First-principles data

At the PET-OMat-S (machine-learned potential) level, tetragonal Ir1 Ni2 Ru1 Si8 (space group P4/mmm) shows a mean atomic volume of 14.4 A^3/atom.
At the HISS level, tetragonal Co2 Hf1 Si2 (space group I4/mmm) (-2% equibiaxial strain in (110)) shows a mean atomic volume of 12.4 A^3/atom.